First-principles data

Within spin-polarised G0W0 from HSE06, NaFeCr4S8 (space group #216) (start: HSE06) is found to have a HSE06+G0W0 offset of the lowest empty d level above the conduction band minimum of 0.00 eV.
Ag2MnCO2F6 (space group #2) (start: HSE06) was studied in spin-polarised G0W0 from HSE06, where its HSE06+G0W0 offset of the lowest empty d level above the conduction band minimum equals 0.00 eV.
Within spin-polarised G0W0 from HSE06, CuHgO2 (space group C2/m) (start: HSE06) is found to have a HSE06+G0W0 offset of the lowest empty d level above the conduction band minimum of 0.77 eV.
Within spin-polarised G0W0 from HSE06, V5S8 (pentavanadium octasulfide) (space group #12) is found to have a HSE06+G0W0 offset of the lowest empty d level above the conduction band minimum of 0.00 eV.
ZnInMoO4 (space group #74) (start: HSE06) was studied in spin-polarised G0W0 from HSE06, where its HSE06+G0W0 offset of the lowest empty d level above the conduction band minimum equals 1.70 eV.
Within spin-polarised G0W0 from HSE06, FeMo3O6 (space group #7) (start: HSE06) is found to have a HSE06+G0W0 offset of the lowest empty d level above the conduction band minimum of 0.00 eV.
Within spin-polarised G0W0 from HSE06, CdInSnMoO6 (space group #146) (start: HSE06) is found to have a HSE06+G0W0 offset of the lowest empty d level above the conduction band minimum of 2.01 eV.
Within spin-polarised G0W0 from HSE06, Y2CuO4 (space group #64) is found to have a HSE06+G0W0 offset of the lowest empty d level above the conduction band minimum of 0.00 eV.
CuCd3O4 (space group #12) (start: HSE06) was studied in spin-polarised G0W0 from HSE06, where its HSE06+G0W0 offset of the lowest empty d level above the conduction band minimum equals 2.04 eV.
Mn3VO4 (space group Cmmm) (start: HSE06) was studied in spin-polarised G0W0 from HSE06, where its HSE06+G0W0 offset of the lowest empty d level above the conduction band minimum equals 1.82 eV.
Within spin-polarised G0W0 from HSE06, FeVO3 (space group #148) (start: HSE06) is found to have a HSE06+G0W0 offset of the lowest empty d level above the conduction band minimum of 0.00 eV.
InMoO3 (space group R-3) (start: HSE06) was studied in spin-polarised G0W0 from HSE06, where its HSE06+G0W0 offset of the lowest empty d level above the conduction band minimum equals 1.27 eV.
CuAl2O4 (copper aluminate) (space group #141) was studied in spin-polarised G0W0 from HSE06, where its HSE06+G0W0 offset of the lowest empty d level above the conduction band minimum equals 0.00 eV.
Within spin-polarised G0W0 from HSE06, NiSnO3 (space group R-3) (start: HSE06) is found to have a HSE06+G0W0 offset of the lowest empty d level above the conduction band minimum of 2.30 eV.
ZnGaMoO4 (space group R3m) (start: HSE06) was studied in spin-polarised G0W0 from HSE06, where its HSE06+G0W0 offset of the lowest empty d level above the conduction band minimum equals 1.81 eV.
CuMo2F8 (space group #10) (start: HSE06) was studied in spin-polarised G0W0 from HSE06, where its HSE06+G0W0 offset of the lowest empty d level above the conduction band minimum equals 0.00 eV.
Y2MnMoO6 (space group P21/c) (start: HSE06) was studied in spin-polarised G0W0 from HSE06, where its HSE06+G0W0 offset of the lowest empty d level above the conduction band minimum equals 0.00 eV.
Within spin-polarised G0W0 from HSE06, La2CuO4 (lanthanum cuprate) (space group #64) is found to have a HSE06+G0W0 offset of the lowest empty d level above the conduction band minimum of 0.05 eV.
MnTeO3 (space group Pnma) (start: HSE06) was studied in spin-polarised G0W0 from HSE06, where its HSE06+G0W0 offset of the lowest empty d level above the conduction band minimum equals 1.86 eV.
Within spin-polarised G0W0 from HSE06, Zn2GaMoO5 (space group #160) (start: HSE06) is found to have a HSE06+G0W0 offset of the lowest empty d level above the conduction band minimum of 1.98 eV.
Within spin-polarised G0W0 from HSE06, NaCuMnGeO4 (space group #7) is found to have a HSE06+G0W0 offset of the lowest empty d level above the conduction band minimum of 3.69 eV.
Within spin-polarised G0W0 from HSE06, NiN2O2F4 (space group P-1) (start: HSE06) is found to have a HSE06+G0W0 offset of the lowest empty d level above the conduction band minimum of 4.18 eV.
MnF3 (manganese(III) fluoride) (space group #15) (start: HSE06) was studied in spin-polarised G0W0 from HSE06, where its HSE06+G0W0 offset of the lowest empty d level above the conduction band minimum equals 0.00 eV.